Simulation summary

With RPBE, we obtain for HfTiBN in R3m, #160 (remark: doubtful: it includes the strain energy of another functional's geometry) a heat of formation of -0.97 eV atom⁻¹.
Calculations on the (010) surface plane of In₂GaP₂As in Imm2, #44 (18.3 Å thick film) with GGA-PBE yield an ionization potential of 4.96 eV.